{"compound": "intermetallic Mg3Rh2AgIn3", "space_group": "#189", "method": "r2SCAN meta-GGA", "σ_abs/V for a small spherical nanoparticle in water at λ = 400–700 nm [μm²/μm³]": 16, "σ_abs/V for a small spherical nanoparticle in water at λ = 700–1350 nm [μm²/μm³]": 5.7}
{"compound": "intermetallic Sc12Cu6Sn", "space_group": "#204", "method": "r2SCAN meta-GGA", "σ_abs/V for a small spherical nanoparticle in water at λ = 400–700 nm [μm²/μm³]": 24, "σ_abs/V for a small spherical nanoparticle in water at λ = 700–1350 nm [μm²/μm³]": 5.3}
{"compound": "manganese platinum silicide (MnPt5Si)", "space_group": "#123", "method": "r2SCAN meta-GGA", "σ_abs/V for a small spherical nanoparticle in water at λ = 400–700 nm [μm²/μm³]": 12, "σ_abs/V for a small spherical nanoparticle in water at λ = 700–1350 nm [μm²/μm³]": 5.2}
{"compound": "rhenium germanide (Re3Ge7)", "space_group": "#63", "method": "r2SCAN meta-GGA", "σ_abs/V for a small spherical nanoparticle in water at λ = 400–700 nm [μm²/μm³]": 4.9, "σ_abs/V for a small spherical nanoparticle in water at λ = 700–1350 nm [μm²/μm³]": 1.3}